When Bi2Sb2F15 in P1 is calculated with r2SCAN+rVV10, the energy gain on self-trapping of an excess electron is 1.87 eV, the separation between the self-trapped electron level and the bottom of the conduction band is 3.59 eV and the electron self-trapping energy at a metal or metalloid site is 1.87 eV.
When vanadia (V2O5) in #59 is calculated with r2SCAN+rVV10, the energy gain on self-trapping of an excess electron is 0.14 eV and the separation between the self-trapped electron level and the bottom of the conduction band is 0.48 eV.
We ran r²SCAN on K2MoO7S in #9 and found that its energy gain on self-trapping of an excess electron is 1.07 eV, its separation between the self-trapped electron level and the bottom of the conduction band is 2.33 eV and its depth of the small electron polaron state localised on molybdenum is 2.33 eV.
We ran r²SCAN on MoBiSrLiO6 in #33 and found that its energy gain on self-trapping of an excess electron is 1.06 eV, its separation between the self-trapped electron level and the bottom of the conduction band is 2.19 eV and its electron self-trapping energy at a metal or metalloid site is 1.06 eV.
When Ti2GeO6 in Pbcn is calculated with r²SCAN, the energy gain on self-trapping of an excess electron is 0.28 eV and the separation between the self-trapped electron level and the bottom of the conduction band is 0.93 eV.
When LiAg3Ti2O6 in C2/m is calculated with r²SCAN (remark: no self-trapped carrier was found), the energy gain on self-trapping of an excess electron is 0.00 eV.
When LiMgAl3Si9O24 in R3 is calculated with r²SCAN, the energy gain on self-trapping of an excess electron is 1.16 eV, the separation between the self-trapped electron level and the bottom of the conduction band is 2.93 eV and the depth of the small electron polaron state localised on magnesium is 2.93 eV.
When cadmium oxyorthosilicate (Cd3SiO5) in #129 is calculated with r²SCAN (remark: no self-trapped carrier was found), the energy gain on self-trapping of an excess electron is 0.00 eV.
We ran r²SCAN on Mo3ZrO8 in #156 and found that its energy gain on self-trapping of an excess electron is 0.06 eV and its separation between the self-trapped electron level and the bottom of the conduction band is 0.61 eV.
We ran r²SCAN on titanite-type NaTiO5P and found that its energy gain on self-trapping of an excess electron is 0.74 eV and its separation between the self-trapped electron level and the bottom of the conduction band is 1.66 eV.
When Ti4Rb5O6F9 in #12 is calculated with r²SCAN, the energy gain on self-trapping of an excess electron is 0.84 eV, the separation between the self-trapped electron level and the bottom of the conduction band is 1.99 eV and the electron self-trapping energy at a metal or metalloid site is 0.84 eV.
When monoclinic LaTaO4 in P21/c is calculated with r²SCAN, the energy gain on self-trapping of an excess electron is 0.51 eV, the separation between the self-trapped electron level and the bottom of the conduction band is 1.83 eV and the depth of the small electron polaron state localised on tantalum is 1.83 eV.
We ran r²SCAN on BiAlO3 in Pcca (remark: no self-trapped carrier was found) and found that its energy gain on self-trapping of an excess electron is 0.00 eV.
We ran r²SCAN on X2 phase yttrium monosilicate and found that its energy gain on self-trapping of an excess electron is 0.25 eV, its separation between the self-trapped electron level and the bottom of the conduction band is 1.36 eV and its depth of the small electron polaron state localised on yttrium is 1.36 eV.
When Al15Lu17O48 in #2 is calculated with r²SCAN, the energy gain on self-trapping of an excess electron is 0.90 eV, the separation between the self-trapped electron level and the bottom of the conduction band is 2.36 eV and the depth of the small electron polaron state localised on lutetium is 2.36 eV.
When orthorhombic strontium hafnium oxide in #62 is calculated with r²SCAN (remark: no self-trapped carrier was found), the energy gain on self-trapping of an excess electron is 0.00 eV and the electron self-trapping energy at a metal or metalloid site is 0.00 eV.
When AlAgSiO4 in #161 is calculated with r²SCAN, the energy gain on self-trapping of an excess electron is 1.03 eV, the separation between the self-trapped electron level and the bottom of the conduction band is 2.81 eV and the depth of the small electron polaron state localised on silver is 2.81 eV.
When potassium dithorium phosphate (KTh2(PO4)3) in #167 is calculated with r²SCAN, the energy gain on self-trapping of an excess electron is 1.11 eV, the separation between the self-trapped electron level and the bottom of the conduction band is 2.47 eV and the depth of the small electron polaron state localised on thorium is 2.47 eV.
We ran r²SCAN on scandium orthotantalate (ScTaO4) in #109 and found that its energy gain on self-trapping of an excess electron is 0.27 eV and its separation between the self-trapped electron level and the bottom of the conduction band is 0.79 eV.
When zinc metaborate (ZnB2O4) in #82 is calculated with r2SCAN+rVV10 (remark: no self-trapped carrier was found), the energy gain on self-trapping of an excess electron is 0.00 eV.
When Cs8N21OH in #25 is calculated with r²SCAN, the energy gain on self-trapping of an excess electron is 1.04 eV and the separation between the self-trapped electron level and the bottom of the conduction band is 3.38 eV.
When rubidium dititanate (Rb2Ti2O5) in #215 is calculated with r²SCAN, the energy gain on self-trapping of an excess electron is 0.48 eV, the separation between the self-trapped electron level and the bottom of the conduction band is 1.09 eV and the depth of the small electron polaron state localised on titanium is 1.09 eV.
We ran r²SCAN on double perovskite barium indium niobate and found that its energy gain on self-trapping of an excess electron is 0.54 eV and its separation between the self-trapped electron level and the bottom of the conduction band is 1.41 eV.
We ran r²SCAN on BaNb2O6 in P-1 and found that its energy gain on self-trapping of an excess electron is 0.70 eV, its separation between the self-trapped electron level and the bottom of the conduction band is 1.83 eV and its depth of the small electron polaron state localised on niobium is 1.83 eV.